DFT results

| Formula | Symmetry | Theory | Largest lasting moment of a d shell in the paramagnet [μB] | Largest instantaneous moment of a d shell [μB] | Mass enhancement of the quasiparticles |
|---|---|---|---|---|---|
| RuIrCo4 | Amm2 | PBEsol+DMFT | 0.657 | 1.611 | 1.891 |
| TiPSe4 | P2/m | PBEsol+DMFT | 0.074 | 1.485 | 1.055 |